Simulation summary

According to r2SCAN+rVV10, Hg₂HfCl₅ [P-1] has a NN Hf–Cl separation of 2.40 Å and a Hg–Hg nearest-neighbor distance of 2.66 Å.

According to DFT-r2SCAN, Sr₂MgIr₄Sn₃ [P-4m2] has a NN Ir–Sn separation of 2.63 Å, a NN Mg–Ir separation of 2.67 Å and a NN Sr–Ir separation of 3.39 Å.

According to DFT-r2SCAN, BiMgO(PO4) [P21/c] has a NN P–O separation of 1.54 Å, a NN Mg–O separation of 2.01 Å and a NN Bi–O separation of 2.14 Å.

According to DFT-r2SCAN, Ba8RhAu2Ga [Cmmm] has a NN Ba–Rh separation of 3.04 Å, a NN Ba–Au separation of 3.30 Å and a NN Ba–Ga separation of 3.31 Å.

At the DFT-r2SCAN level, Rb₄PoO₅ [P-1] shows a NN Po–O separation of 2.04 Å and a NN Rb–O separation of 2.74 Å.

At the DFT-r2SCAN level, BaSrAgGe₃ [Fmmm] shows a Ge–Ge nearest-neighbor distance of 2.45 Å, a NN Ag–Ge separation of 2.56 Å, a NN Sr–Ge separation of 3.40 Å and a NN Ba–Ag separation of 3.50 Å.

According to r2SCAN+rVV10, (NO₂)BF₄ [P2₁/c] has a NN N–O separation of 1.11 Å and a NN B–F separation of 1.40 Å.

At the DFT-r2SCAN level, Cd₂SiF₈ [C2/m] shows a NN Si–F separation of 1.68 Å and a NN Cd–F separation of 2.23 Å.

At the DFT-r2SCAN level, KNa₂ThF₈ [I-4m2] shows a NN Th–F separation of 2.33 Å, a NN Na–F separation of 2.45 Å and a NN K–F separation of 2.60 Å.

At the DFT-r2SCAN level, Sc₃Pt₂Ga₉ [Immm] shows a Ga–Ga nearest-neighbor distance of 2.42 Å, a NN Pt–Ga separation of 2.53 Å and a NN Sc–Ga separation of 2.95 Å.

At the DFT-r2SCAN level, Sr₄Pt₂Ag [Cm] shows a NN Pt–Ag separation of 2.90 Å, a Pt–Pt nearest-neighbor distance of 2.95 Å, a NN Sr–Pt separation of 3.03 Å and a NN Sr–Ag separation of 3.20 Å.

At the r2SCAN+rVV10 level, Ag₂Br₃Cl₆ [C2/c] shows a NN Br–Cl separation of 2.36 Å and a NN Ag–Cl separation of 2.55 Å.